formula, symmetry, system, method, remark, result
Ga₂MgSSe₃, "P1, no. 1", +2% uniaxial strain along [001], PET-OMAD-S (machine-learned potential), -, energy difference ΔE with respect to the unstrained lattice 1.573 meV per atom; uniaxial stress (tension positive) 1.053 GPa
C2H6N10S2, P-1, +1% biaxial strain in the (001) plane, r2SCAN+D3(BJ), -, energy difference ΔE with respect to the unstrained lattice 0.308 meV per atom; average in-plane stress (tensile positive) 0.490 GPa
Bi₄CoP₄Rh₃, "P1, no. 1", -1% biaxial strain in the (100) plane, CHGNet 0.3.0 (machine-learned potential), -, energy difference ΔE with respect to the unstrained lattice 0.870 meV per atom; average in-plane stress (tensile positive) -0.695 GPa
Pb2STe, R3m, "+1% biaxial strain in the (0001) plane, other dimensions held", SevenNet-l3i5 (machine-learned potential), -, energy difference ΔE with respect to the unstrained lattice 1.812 meV per atom; average in-plane stress (tensile positive) 0.917 GPa
Sc4Se3Te3, R-3m, +0.75% biaxial strain in the (0001) plane, SevenNet-0+D3(BJ) (machine-learned potential), -, energy difference ΔE with respect to the unstrained lattice 0.603 meV per atom; average in-plane stress (tensile positive) 0.500 GPa
ScHSSe, Cmc21, "+3% biaxial strain in the (010) plane, other dimensions held", PET-MAD-S 1.6+D3(BJ) (machine-learned potential), -, energy difference ΔE with respect to the unstrained lattice 13.07 meV per atom; average in-plane stress (tensile positive) 3.032 GPa
La4NiO8, Cmmm, +4.5% shear strain between [010] and [001], DFT (PBEsol), -, energy difference ΔE with respect to the unstrained lattice 1.769 meV per atom; shear stress component 3.183 GPa
Li₁₄N₆O₃P₂, "P3̄, no. 147", "+2.4% biaxial strain in the (0001) plane, other dimensions held", DFT (PBEsol), -, energy difference ΔE with respect to the unstrained lattice 5.749 meV per atom; average in-plane stress (tensile positive) 4.687 GPa
Mg₂Mo₄NiRh₅, "I4/mmm, no. 139", -2% biaxial strain in the (001) plane, DFT (PBEsol), doubtful, energy difference ΔE with respect to the unstrained lattice 14.13 meV per atom
F₃K₃O₃Te, "R3, no. 146", -1.5% biaxial strain in the (0001) plane, SevenNet-l3i5+D3(BJ) (machine-learned potential), -, energy difference ΔE with respect to the unstrained lattice 1.579 meV per atom; average in-plane stress (tensile positive) -0.980 GPa
HfN₈Si₅, "I4̄, no. 82", +1% biaxial strain in the (001) plane, PET-OMat-S (machine-learned potential), -, energy difference ΔE with respect to the unstrained lattice 1.904 meV per atom; average in-plane stress (tensile positive) 2.822 GPa
antiperovskite Ba3SnO, Pm-3m, "+3% uniaxial strain along [001], other dimensions held", WC, -, energy difference ΔE with respect to the unstrained lattice 6.705 meV per atom; uniaxial stress (tension positive) 2.149 GPa
Se₂Si, "P3̄m1, no. 164", "+2.25% biaxial strain in the (0001) plane, other dimensions held", r2SCAN+D3(BJ), -, energy difference ΔE with respect to the unstrained lattice 13.41 meV per atom; average in-plane stress (tensile positive) 4.210 GPa
CS₂, "P4₂/mnm, no. 136", +0.75% biaxial strain in the (001) plane, rVV10, -, energy difference ΔE with respect to the unstrained lattice 0.019 meV per atom; average in-plane stress (tensile positive) 0.058 GPa
Co₄Ga₂MgTa, "P4/mmm, no. 123", +0.75% uniaxial strain along [110], SevenNet-0 (machine-learned potential), -, energy difference ΔE with respect to the unstrained lattice 0.138 meV per atom; uniaxial stress (tension positive) 0.443 GPa
Ta2Ru4CoNi, P4/mmm, "-3% uniaxial strain along [001], other dimensions held", DFT (PBEsol), doubtful, energy difference ΔE with respect to the unstrained lattice 15.59 meV per atom
NiAgCu2, P2/m, +1% biaxial strain in the (100) plane, EAM (force field), -, energy difference ΔE with respect to the unstrained lattice 1.315 meV per atom; average in-plane stress (tensile positive) 1.541 GPa
LN-type O₃SnZn, -, -0.75% biaxial strain in the (11-20) plane, rigid-ion Morse (force field), -, energy difference ΔE with respect to the unstrained lattice 1.348 meV per atom; average in-plane stress (tensile positive) -2.622 GPa
As₃CuSn₂, "Cc, no. 9", +4.5% shear strain between [100] and [010], PET-OMAD-S (machine-learned potential), -, energy difference ΔE with respect to the unstrained lattice 4.115 meV per atom; shear stress component 1.162 GPa
Ga4P2AsSb, P3m1, "+3% biaxial strain in the (0001) plane, other dimensions held", r2SCAN meta-GGA, -, energy difference ΔE with respect to the unstrained lattice 20.80 meV per atom; average in-plane stress (tensile positive) 4.665 GPa
NaBeAs, P63/mmc, "+2% biaxial strain in the (10-10) plane, other dimensions held", DFT (PBEsol), -, energy difference ΔE with respect to the unstrained lattice 4.445 meV per atom; average in-plane stress (tensile positive) 2.141 GPa
SrSiO3, Pm-3m, "-1.5% biaxial strain in the (001) plane, other dimensions held", DFT-LDA, -, energy difference ΔE with respect to the unstrained lattice 7.781 meV per atom; average in-plane stress (tensile positive) -8.942 GPa
W3Mo3Ni2, P4mm, +3% shear strain between [001] and [110], MACE-MPA-0 (machine-learned potential), -, energy difference ΔE with respect to the unstrained lattice 3.854 meV per atom; shear stress component 2.833 GPa
β-BW, -, +2.4% biaxial strain in the (001) plane, PET-OMAD-S (machine-learned potential), -, energy difference ΔE with respect to the unstrained lattice 15.42 meV per atom; average in-plane stress (tensile positive) 9.692 GPa